Computed values

Calculations on the hexagonal Au2Ga2Sn (0001) surface [P6_3/mmc, #194] (6.4 Å thick film) with r2SCAN+SOC yield a surface energy of 0.82 J/m².